DFT results

crystal  symmetry  system  method  result
AlGa<sub>2</sub>As<sub>2</sub>Sb(100) surface  Pmn2<sub>1</sub>, orthorhombic  4.1 Å slab  HSE06@PBE  electron affinity 3.37 eV
VTiSiGe  Pmm2, orthorhombic  In substitutional on Si, In doping level: 25%  MS2  density of states within about 0.4 eV of the Fermi level 0.701 states/eV per atom